Computed values

| crystal | symmetry | method | result |
|---|---|---|---|
| Ti4Ag7Au | I4mm | r²SCAN | ρ 9.174 g/cm3; mean NN distance 2.844 Å; lattice constant a 4.059 Å; lattice parameter c 25.13 Å; mean interatomic distance between silver and its 12 nearest neighbouring atoms 2.915 Å; mean interatomic distance between gold and its 12 nearest neighbouring atoms 2.908 Å |
| Ag2 Au1 Cu5 | Cmmm | r²SCAN | ρ 11.01 g/cm3; mean NN distance 2.636 Å; mean interatomic distance between gold and its 12 nearest neighbouring atoms 2.716 Å; mean interatomic distance between silver and its 12 nearest neighbouring atoms 2.692 Å |
| LaRu2AlInB | P4mm | r²SCAN | ρ 7.702 g/cm3; mean NN distance 2.419 Å; mean interatomic distance between aluminum and its 6 nearest neighbouring atoms 2.646 Å; mean interatomic distance between indium and its 6 nearest neighbouring atoms 2.808 Å |
| Ge8 S1 Se1 Sn4 Te10 | Cm | PBEsol | ρ 6.294 g/cm3; mean NN distance 2.845 Å; lattice constant a 42.70 Å; b-axis length 4.199 Å; lattice parameter c 7.287 Å; conventional unit-cell parameter β 99.46 ° |
| Ir3 Sn1 | P4/mmm | r²SCAN | ρ 18.59 g/cm3; mean NN distance 2.800 Å; mean interatomic distance between tin and its 8 nearest neighbouring atoms 2.800 Å |
| Be6 Cd1 Hg1 S8 | F-43m | HSE06 | ρ 3.837 g/cm3; mean NN distance 2.193 Å; lattice constant a 10.26 Å; mean interatomic distance between mercury and its 4 nearest neighbouring atoms 2.450 Å; mean interatomic distance between cadmium and its 4 nearest neighbouring atoms 2.437 Å |
| Al10 As1 Ga2 P7 Sb4 | Cm | PBEsol | ρ 3.521 g/cm3; mean NN distance 2.437 Å; lattice constant a 40.51 Å; b-axis length 4.039 Å; lattice parameter c 6.952 Å; conventional unit-cell parameter β 99.86 ° |
| MgHgCd6S4Se4 | Pm | HSE06 | ρ 5.177 g/cm3; mean NN distance 2.566 Å; lattice constant a 7.330 Å; b-axis length 4.243 Å; lattice parameter c 14.07 Å; conventional unit-cell parameter β 100.1 ° |
| Ca2 O10 Ru3 | C2/m | r²SCAN | ρ 4.844 g/cm3; mean NN distance 1.954 Å; lattice constant a 10.80 Å; b-axis length 5.543 Å; lattice parameter c 6.548 Å; conventional unit-cell parameter β 108.1 ° |
| S3 Se1 Ti5 | Cm | r²SCAN | ρ 4.532 g/cm3; mean NN distance 2.485 Å; lattice constant a 13.37 Å; b-axis length 3.395 Å; lattice parameter c 9.328 Å; conventional unit-cell parameter β 134.1 ° |
| ordered Sc2Te1.5Se1.5 | C2 | HSE06 | ρ 4.871 g/cm3; mean NN distance 2.727 Å; lattice constant a 12.11 Å; b-axis length 7.032 Å; lattice parameter c 7.585 Å; conventional unit-cell parameter β 122.5 ° |
| C4 Cr1 Cu1 Sc4 | Cm | r²SCAN | ρ 4.172 g/cm3; mean NN distance 2.021 Å; lattice constant a 10.39 Å; b-axis length 4.663 Å; lattice parameter c 6.461 Å; conventional unit-cell parameter β 119.2 ° |
| Ag1 Cd1 Cu1 I4 | C2 | HSE06 | ρ 5.057 g/cm3; mean NN distance 2.703 Å; mean interatomic distance between silver and its 4 nearest neighbouring atoms 2.864 Å; mean interatomic distance between copper and its 4 nearest neighbouring atoms 2.646 Å |
| B5P2AsBi2 | P1 | HSE06 | ρ 6.795 g/cm3; mean NN distance 2.047 Å; lattice constant a 4.928 Å; b-axis length 5.987 Å; lattice parameter c 6.057 Å; mean interatomic distance between bismuth and its 4 nearest neighbouring atoms 2.323 Å |
| Nb3 Ni4 Pt4 Ta1 | Pmm2 | PBEsol | ρ 14.38 g/cm3; mean NN distance 2.639 Å; lattice constant a 3.772 Å; b-axis length 8.210 Å; lattice parameter c 5.500 Å; mean interatomic distance between niobium and its 12 nearest neighbouring atoms 2.727 Å |
| Nb1 Se4 Te2 Ti2 | C2/m | r²SCAN+rVV10 | ρ 5.719 g/cm3; mean NN distance 2.599 Å; lattice constant a 16.80 Å; b-axis length 3.577 Å; lattice parameter c 7.783 Å; conventional unit-cell parameter β 109.4 ° |
| Cs8AgAuBr6 | Immm | HSE06 | ρ 3.762 g/cm3; mean NN distance 3.679 Å; lattice constant a 10.47 Å; b-axis length 10.50 Å; lattice parameter c 14.83 Å; mean interatomic distance between gold and its 6 nearest neighbouring atoms 3.731 Å |
| InAl3P3Sb | Pm | r²SCAN | ρ 3.582 g/cm3; mean NN distance 2.427 Å; lattice constant a 7.026 Å; b-axis length 4.068 Å; lattice parameter c 7.066 Å; conventional unit-cell parameter β 109.6 ° |
| Hf2 Mn1 O3 | P-62c | r²SCAN | ρ 10.53 g/cm3; mean NN distance 2.125 Å; lattice constant a 5.197 Å; lattice parameter c 6.203 Å; mean interatomic distance between hafnium and its 3 nearest neighbouring atoms 2.149 Å; mean interatomic distance between manganese and its 3 nearest neighbouring atoms 2.219 Å |
| HfTa3Sb4 | R3 | r²SCAN | ρ 12.33 g/cm3; mean NN distance 2.802 Å; lattice constant a 7.701 Å; lattice parameter c 9.507 Å; mean interatomic distance between hafnium and its 13 nearest neighbouring atoms 3.126 Å; mean interatomic distance between tantalum and its 13 nearest neighbouring atoms 3.123 Å |
| TaNb2Mo2W | C2/m | r²SCAN | ρ 12.29 g/cm3; mean NN distance 2.764 Å; lattice constant a 5.607 Å; b-axis length 9.017 Å; lattice parameter c 8.387 Å; conventional unit-cell parameter β 108.9 ° |
| In3Al3SeSTe4 | Cm | HSE06+D3 | ρ 4.513 g/cm3; mean NN distance 2.601 Å; lattice constant a 19.02 Å; b-axis length 4.015 Å; lattice parameter c 10.54 Å; conventional unit-cell parameter β 106.8 ° |
| ordered Sn0.5Si0.5 | P2_1 | PBEsol | ρ 5.394 g/cm3; mean NN distance 2.537 Å; lattice constant a 6.116 Å; b-axis length 6.141 Å; lattice parameter c 7.219 Å; conventional unit-cell parameter β 90.40 ° |
| Al3 Mn1 S8 Zn2 | R-3m | r²SCAN | ρ 3.443 g/cm3; mean NN distance 2.354 Å; lattice constant a 7.096 Å; lattice parameter c 17.36 Å; mean interatomic distance between aluminum and its 6 nearest neighbouring atoms 2.412 Å |